| Compound | Symmetry | System | Method | Remark | Result |
|---|---|---|---|---|---|
| Mg$_3$Y$_2$As$_4$ | P-43m | -0.75% biaxial strain in the (001) plane | mBJ | - | electron effective mass 0.50 electron masses |
| ordered NbAs$_{0.5}$P$_{0.5}$ | Imm2 | - | SevenNet-0 (machine-learned potential) | - | lowest optical phonon at the zone centre (negative if imaginary) 73.05 cm⁻¹ |
| Pb$_2$ZrHfO$_6$ | R3m | - | RPBE | - | formation energy -2.39 eV per atom |
| hexagonal potassium antimonide | - | +2% biaxial strain in the (0001) plane, other dimensions held | SevenNet-l3i5 (machine-learned potential) | without LO-TO splitting | highest zone-center phonon 116 cm⁻¹ |